| crystal | symmetry | case | method | remark | E_form [eV] |
|---|---|---|---|---|---|
| ordered Sr0.25Ca0.75Au | P4/mmm | neutral V_Ca (site 1 of 3), 32-atom supercell, referenced to the pure elements | r²SCAN+SOC | doubtful: it includes the strain energy of another functional's geometry | 2.19 |